Computed values

Calculations on CH₃C(O)OOH + Si(OH)₃(CH₃) → CH₃COOH + Si(OH)₃(OCH₃) (in water) (1 M undissociated species in pure water, implicit solvent only) with ωB97M-V/SMD//B3LYP-D4 (remark: checked against only a few measurements) yield a reaction Gibbs energy ΔrG at 25 °C of -330.1 kJ mol⁻¹ and an electronic reaction energy ΔE of -338.8 kJ mol⁻¹.
Calculations on the aqueous reaction Si(NH2)3(NHSiF3) + H2O → SiF3(NH2) + Si(OH)(NH2)3 (undissociated molecules at 1 mol/L in pure water, no explicit solvent) with r²SCAN-D4/SMD//B3LYP-D4 (remark: checked against only a few measurements) yield a reaction Gibbs energy ΔrG at 25 °C of -40.6 kJ mol⁻¹.
Calculations on H₂O + SiH₂(OH)(SiH₂PH₂) → SiH₂(OH)₂ + SiH₃(PH₂) (in water) (1 M undissociated species in pure water, implicit solvent only) with PBE0-D3(BJ)/SMD//B3LYP-D4 (remark: checked against only a few measurements) yield a reaction Gibbs energy ΔrG at 25 °C of -93.3 kJ mol⁻¹.
With LC-ωPBE-D3(BJ)/SMD//B3LYP-D4, we obtain for the reaction H₃PO₄ + GeCl(OH)₃ → HCl + P(O)(OH)₂(OGe(OH)₃) in water (1 M undissociated species in pure water, implicit solvent only) (remark: checked against only a few measurements) a reaction Gibbs energy ΔrG at 25 °C of 30.1 kJ mol⁻¹.
Calculations on the aqueous reaction H2O2 + GeH2F(GeH3) → H2O + GeHF(OH)(GeH3) (undissociated molecules at 1 mol/L in pure water, no explicit solvent) with DLPNO-CCSD(T)/CBS//B3LYP-D4 plus ωB97M-V/SMD solvation (remark: checked against only a few measurements) yield a reaction Gibbs energy ΔrG at 25 °C of -386.0 kJ mol⁻¹.
Calculations on H₂O₂ + Ge(OH)₃(GeH₃) → H₂O + Ge(OH)₃(OGeH₃) (in water) (1 M undissociated species in pure water, implicit solvent only) with r²SCAN-D4/SMD//B3LYP-D4 (remark: checked against only a few measurements) yield a reaction Gibbs energy ΔrG at 25 °C of -358.7 kJ mol⁻¹.
Calculations on the aqueous reaction H2SO4 + In(OH)2(AsH2)(H2O) → S(O)2(OH)(OIn(OH)2(H2O)) + AsH3 (undissociated molecules at 1 mol/L in pure water, no explicit solvent) with LC-ωPBE-D3(BJ)/SMD//B3LYP-D4 (remark: checked against only a few measurements) yield a reaction Gibbs energy ΔrG at 25 °C of -53.2 kJ mol⁻¹.
Calculations on the aqueous reaction HF + Si(OH)(SiH3)2(SnH3) → SiF(OH)(SiH3)(SnH3) + SiH4 (undissociated molecules at 1 mol/L in pure water, no explicit solvent) with PBE0-D3(BJ)/SMD//B3LYP-D4 (remark: checked against only a few measurements; the continuum hydrates HF too weakly) yield a reaction Gibbs energy ΔrG at 25 °C of -106.6 kJ mol⁻¹.